DFT results

## Rh2Co3Ni (P3m1)
vdW-DF-cx results
remark: doubtful: it includes the strain energy of another functional's geometry
heat of formation: 0.07 eV atom⁻¹

## NbVMoAl (Ama2)
PBEsol results
heat of formation: -0.16 eV atom⁻¹

## Be2Zn2Te3Se (Pm)
PBEsol results
heat of formation: -0.42 eV atom⁻¹

## Zn3TeSe2 (I212121)
PBEsol+D3 results
heat of formation: -0.37 eV atom⁻¹

## Ag4PtCu3 (C2/m)
r2SCAN results
heat of formation: 0.06 eV atom⁻¹

## Hf3AuCu2Zn3 (P-62m)
HSE06 results
remark: doubtful: it includes the strain energy of another functional's geometry
heat of formation: -0.25 eV atom⁻¹

## ZrMoTe4 (Cm), isolated sheet, 1 monolayer
r2SCAN+rVV10 results
heat of formation: -0.45 eV atom⁻¹

## Zn8S3O2SeTe2 (Pmm2)
r2SCAN results
heat of formation: -0.85 eV atom⁻¹

## Sr2SnO4 (Cmce)
r2SCAN results
heat of formation: -2.64 eV atom⁻¹

## Fe8Ir (I4/mmm)
N12 results
remark: doubtful: it includes the strain energy of another functional's geometry
heat of formation: 0.02 eV atom⁻¹

## Fr2Pd3Te4 (Fmmm)
PET-MAD-S 1.6 (machine-learned potential) results
heat of formation: -0.71 eV atom⁻¹

## ordered In2Se0.5S0.5 (C2/m)
PET-OMAD-S (machine-learned potential) results
heat of formation: -0.30 eV atom⁻¹